{"formula": "Ge3Sn", "sg": "R3m", "xc": "PBE+D3(BJ)", "N(E) within ~0.4 eV of EF [states/eV per atom]": 0.077}
{"formula": "B6Y", "sg": "Pm-3m", "case": "Y-site Ca (Ca_Y), sublattice concentration 1/4", "xc": "GGA-PBEsol", "N(E) within ~0.4 eV of EF [states/eV per atom]": 0.108}